Computed values

Within WC, hexagonal cadmium sulfide (-2.4% uniaxial strain along [11-20]) is found to have an E(ε) − E(0) of 2.153 meV/atom and an applied uniaxial stress (σ > 0 for tension) of -1.164 GPa.
Within GFN1-xTB (tight binding), InGa3Al2P2As4 (No. 1) (+2% uniaxial strain along [100]) is found to have a mean atomic volume of 23.2 Å^3/atom.
Within DFT (PBEsol), CuIn5Se8 (No. 111) (+1% biaxial strain in the (001) plane) is found to have a mean atomic volume of 27.3 Å^3/atom.
Within DFT (PBE), Ba2AsNbO6 (P4/mmm) (on the lattice of Ba2SbNbO6) is found to have an electronic density of states near the Fermi level (within about 0.2 eV) of 0.061 states/eV per atom.
Within r2SCAN+rVV10, HfSi2C3 (No. 156) is found to have an E_form of 0.41 eV per atom.
Rb3Sr (Pm-3m) was studied in optB88-vdW, where its E_form equals 0.11 eV per atom.
Within DFT (PBE), Al8P7As (Pmm2) is found to have an electron effective mass m* of 0.32 m₀.
Within DFT (PBEsol), cubic cesium hexafluoroaluminate (No. 225) (-0.5% uniaxial strain along [110]) (remark: without LO-TO splitting) is found to have a highest phonon wavenumber at q = 0 (without LO–TO splitting) of 548 cm^-1.